Simulation summary

When selenium substituting for chlorine (SeCl) in Cl1 Na3 O1 (space group Pm-3m, No. 221) (1 in 8) is calculated with WC, the total spin moment ms of the cell is 1 μB and the max. atomic spin moment ms is 0.191 μB. We ran HSE on a neutral missing copper atom (VCu) in briartite (Cu2FeGeS4) (32-atom cell) (remark: not the ground state) and found that its total spin moment ms of the cell is 15 μB and its max. atomic spin moment ms is 3.345 μB. We ran DFT-LDA on a neutral missing germanium atom (VGe) (site 2 of 5) in Ge5 N8 Si1 (space group Pm, No. 6) (28-atom cell) and found that its total spin moment ms of the cell is 4 μB and its max. atomic spin moment ms is 0.371 μB. We ran GGA-PBE on neutral copper at an interstitial site (Cu_i) in Hf1 Mn1 O3 (space group R3c, No. 161) (40-atom cell) and found that its total spin moment ms of the cell is 1 μB and its max. atomic spin moment ms is 4.630 μB. We ran GGA-PBE on a neutral Ga vacancy (site 1 of 3) in a sheet of GaSe (36-atom cell) (remark: doubtful) and found that its total spin moment ms of the cell is 0.491 μB and its max. atomic spin moment ms is 0.189 μB. We ran GGA-PBE on gallium substituting for silicon (GaSi) (site 1 of 4) in silica (space group P1, No. 1) (1 in 8) and found that its total spin moment ms of the cell is 1 μB and its max. atomic spin moment ms is 0.270 μB. When tin substituting for chromium (SnCr) in manganese chromite (space group I4_1md, No. 109) (1 in 8) is calculated with DFT-LDA (remark: doubtful: the moment doesn't fit the electron count, so bands are partly filled on this k-mesh), the total spin moment ms of the cell is 3.005 μB and the max. atomic spin moment ms is 4.069 μB. When a neutral Al-on-As antisite (next to 3 Al and 1 Ga) in GaAl3PAs3 (space group R3m) (32-atom cell) is calculated with rSCAN, the total spin moment ms of the cell is 0.006 μB and the max. atomic spin moment ms is 0.000 μB. We ran GGA-PBEsol on a neutral missing indium atom (VIn) in Ga1 In1 N2 (space group P3m1, No. 156) (36-atom cell) and found that its total spin moment ms of the cell is 3 μB and its max. atomic spin moment ms is 0.509 μB. We ran revPBE on a neutral phosphorus self-interstitial (P_i) in Al2 Ga4 N3 P3 (space group P3m1, No. 156) (36-atom cell) (remark: doubtful: the moment doesn't fit the electron count, so bands are partly filled on this k-mesh) and found that its total spin moment ms of the cell is 0.817 μB and its max. atomic spin moment ms is 0.147 μB. When a neutral missing nickel atom (VNi) in CdI2-type nickel dioxide (27-atom cell) is calculated with r2SCAN+rVV10, the total spin moment ms of the cell is 4 μB and the max. atomic spin moment ms is 0.556 μB. When a neutral gallium-on-chromium antisite defect (GaCr) in Cr1 Ga1 O3 (space group R3c, No. 161) (40-atom cell) is calculated with MS2, the total spin moment ms of the cell is 21 μB and the max. atomic spin moment ms is 2.846 μB. When a neutral sulfur-on-cobalt antisite defect (SCo) in thiospinel ZnCo2S4 (28-atom cell) is calculated with GGA-PBEsol (remark: doubtful), the total spin moment ms of the cell is 0.001 μB and the max. atomic spin moment ms is 0.001 μB. We ran GGA-PBEsol on indium substituting for germanium (InGe) in Ge1 Li1 O5 Ta1 (space group C2/c, No. 15) (1 in 4) and found that its total spin moment ms of the cell is 1 μB and its max. atomic spin moment ms is 0.132 μB. When germanium substituting for indium (GeIn) (site 2 of 3) in Ga1 In3 S1 Se3 (space group P3m1, No. 156) (1 in 12) is calculated with DFT-LDA (remark: doubtful: the moment doesn't fit the electron count, so bands are partly filled on this k-mesh), the total spin moment ms of the cell is 0.554 μB and the max. atomic spin moment ms is 0.123 μB. When hafnium substituting for tungsten (HfW) in Mo1 O4 W1 (space group P-6m2, No. 187) (1 in 4) is calculated with r2SCAN+rVV10 (remark: doubtful), the total spin moment ms of the cell is 0.116 μB and the max. atomic spin moment ms is 0.018 μB. When a neutral missing cobalt atom (VCo) in Co1 Nb1 Sn1 (space group I-4m2, No. 119) (under -1.5% of biaxial strain in the (001) plane, 24-atom cell) is calculated with GGA-PBEsol (remark: doubtful: the moment doesn't fit the electron count, so bands are partly filled on this k-mesh), the total spin moment ms of the cell is 0.701 μB and the max. atomic spin moment ms is 0.121 μB. We ran DFT-LDA on aluminum substituting for germanium (AlGe) (site 1 of 4) in Ge4 S1 Se3 (space group Pm, No. 6) (12.5% Al) (remark: doubtful: the moment doesn't fit the electron count, so bands are partly filled on this k-mesh) and found that its total spin moment ms of the cell is 0.883 μB and its max. atomic spin moment ms is 0.147 μB. When a neutral Hf vacancy in a sheet of HfSe2 (under +1% of biaxial strain in its plane, 36-atom cell) is calculated with GGA-PBEsol (remark: doubtful: the moment doesn't fit the electron count, so bands are partly filled on this k-mesh), the total spin moment ms of the cell is 1.5 μB and the max. atomic spin moment ms is 0.106 μB. We ran GGA-PBE on a neutral missing silicon atom (VSi) in O4 Si1 Sn1 (space group P-42_1m, No. 113) (24-atom cell) (remark: doubtful) and found that its total spin moment ms of the cell is 3.969 μB. We ran PBEsol+D3 on a neutral missing zinc atom (VZn) (site 2 of 2) in Mg1 O3 Zn2 (space group P2_1, No. 4) (24-atom cell) and found that its total spin moment ms of the cell is 2 μB and its max. atomic spin moment ms is 0.259 μB. When manganese substituting for chromium (MnCr) in rhombohedral chromium(III) chloride (1 in 8) is calculated with r2SCAN+rVV10, the total spin moment ms of the cell is 1 μB and the max. atomic spin moment ms is 3.720 μB. We ran GGA-PBE on gallium substituting for silicon (GaSi) in Hf1 Mg1 O7 Si2 (space group C2, No. 5) (1 in 6) and found that its total spin moment ms of the cell is 1 μB and its max. atomic spin moment ms is 0.123 μB. When a neutral missing nitrogen atom (VN) (site 4 of 6) in Al1 Ga1 N2 (space group Cm, No. 8) (36-atom cell) is calculated with r²SCAN, the total spin moment ms of the cell is 1 μB and the max. atomic spin moment ms is 0.043 μB. When lanthanum substituting for zirconium (LaZr) in barium zirconate (space group I4/mcm, No. 140) (1 in 6) is calculated with r²SCAN, the total spin moment ms of the cell is 1 μB and the max. atomic spin moment ms is 0.219 μB. When C substituting for N (next to 5 Sc and 1 Y) in Y2Sc2InN5 (space group I4/mmm) (20% C) is calculated with GGA-PBEsol (remark: doubtful), the total spin moment ms of the cell is 0.418 μB and the max. atomic spin moment ms is 0.206 μB. We ran DFT-LDA on a neutral missing molybdenum atom (VMo) (site 1 of 4) in Mo1 S1 Se1 (space group P3m1, No. 156) (36-atom cell) (remark: doubtful) and found that its total spin moment ms of the cell is 0.000 μB. We ran GGA-PBE on Bi substituting for Ge in α-quartz GeO2 (space group P3221) (16.7% Bi) and found that its total spin moment ms of the cell is 1 μB and its max. atomic spin moment ms is 0.188 μB. We ran LAK on a neutral Li vacancy (site 1 of 5) in Li4Mg2SiSn (space group Cmm2) (32-atom cell) (remark: doubtful) and found that its total spin moment ms of the cell is 0.197 μB and its max. atomic spin moment ms is 0.021 μB. We ran PW91 on antimony substituting for tellurium (SbTe) (site 2 of 3) in Cd5 Hg1 S3 Te3 (space group P3m1, No. 156) (1 in 9) (remark: doubtful: the moment doesn't fit the electron count, so bands are partly filled on this k-mesh) and found that its total spin moment ms of the cell is 0.663 μB and its max. atomic spin moment ms is 0.112 μB. When a neutral As vacancy (site 6 of 7) in GaAl6As7 (space group Cm) (42-atom cell) is calculated with RPBE (remark: doubtful), the total spin moment ms of the cell is 1 μB. When neutral hydrogen at an interstitial site (H_i) in F8 Hf1 Na3 (space group Cmcm, No. 63) (24-atom cell) is calculated with rSCAN, the total spin moment ms of the cell is 1 μB and the max. atomic spin moment ms is 0.459 μB.